Computed values

With HSE, we obtain for interstitial Zn near the interface of amorphous HfO2 on amorphous InGaZn4O7 (0.5 Å into the amorphous HfO2 from interface 2, bonded to 5 O at charge +2) (remark: one site in one model; shallow levels aren't counted) a stable charge across the gap of amorphous InGaZn4O7 of 2 e.